Computed values

compound; space group; theory; shear elastic modulus [GPa]; modulus of elasticity [GPa]; Poisson coefficient; density [g/cm³]; bulk modulus B [GPa]; universal anisotropy
cubic TiV2W; #225; r2SCAN meta-GGA; 64.1; 170; 0.33; 9.23; 162; 0.10